Calculated properties

Task: estimate the DD-PBE0 on HSE06 geometries result for a pair made of Zn at the Al position and N at the O position in corundum (Al2O3) (charge -1, spin 1/2, about C1 symmetry, nucleus: Al with 1 N at 1.86 Å and 5 O at 1.86 to 2.01 Å, 1.86 Å from the atom with the most spin) (remark: the isotropic part lacks core polarization).
Answer: isotropic component of the aluminum-27 hyperfine interaction -33.6 MHz and ²⁷Al anisotropic hyperfine constant b (A∥ = a + 2b) 0.74 MHz

Task: estimate the PBEsol on HSE06 geometries result for a pair made of Mg at the Al position and B at the Al position in wurtzite AlN (P6_3mc) (charge 0, spin 1/2, about Cs symmetry, nucleus: Al with 4 N at 1.84 to 1.89 Å, 1.89 Å from the atom with the most spin, mean of 2 alike) (remark: the isotropic part lacks core polarization).
Answer: isotropic component of the aluminum-27 hyperfine interaction -23.2 MHz and ²⁷Al anisotropic hyperfine constant b (A∥ = a + 2b) 0.89 MHz

Task: estimate the DD-PBE0 on HSE06 geometries result for a pair made of Si at the Ge position and Al at the Ge position in quartz-type GeO2 (charge 0, spin 1/2, about C1 symmetry, nucleus: Al with 4 O at 1.70 to 1.87 Å, part of the defect, 1.87 Å from the atom with the most spin) (remark: HSE06, which gave the structure, may spread the hole too far; the isotropic part lacks core polarization).
Answer: isotropic component of the aluminum-27 hyperfine interaction -22.1 MHz and ²⁷Al anisotropic hyperfine constant b (A∥ = a + 2b) 1.12 MHz